With r2SCAN+U, we obtain for Eu2Mo2O7 (R-3m) a magnetisation of 1.31 T and a spin polarisation at Fermi level of 100 %.

Calculations on Na2PaPuSe4 (P2/m) with r2SCAN+rVV10 yield a magnetisation of 0.39 T and a spin polarisation at Fermi level of 100 %.

Calculations on Cs2IrTe3O12 (C2/m) with r2SCAN yield a magnetisation of 0.044 T.

With r2SCAN+rVV10, we obtain for Rb3Ac2USe6 (C2/m) a magnetisation of 0.084 T.

With r2SCAN, we obtain for MnFe3Ga (P21/m) a magnetisation of 2.05 T and a spin polarisation at Fermi level of -28 %.

Calculations on Pa5PuN6 (C2/m) with r2SCAN yield a magnetisation of 0.30 T and a spin polarisation at Fermi level of 8 %.

Calculations on Na2LiMnBr6 (P1) with r2SCAN+U+rVV10 yield a magnetisation of 0.18 T.

Calculations on Ca2EuTaO6 (Pc) with r2SCAN yield a magnetisation of 0.53 T.

With r2SCAN+U, we obtain for CePaV2O8 (C2) a magnetisation of 0.25 T.

With r2SCAN+U, we obtain for CaCrP4O12 (C2/c) a magnetisation of 0.20 T.

Calculations on Na2AgPdBr6 (P1) with r2SCAN+rVV10 yield a magnetisation of 0.044 T and a spin polarisation at Fermi level of 94 %.

Calculations on Fr3CeF6 (C2/m) with r2SCAN+U yield a magnetisation of 0.044 T.